Simulation summary

At the DFT (r2SCAN) level, Ac2CoO4 (#139) shows a volume per atom of 15.9 Å³ per atom.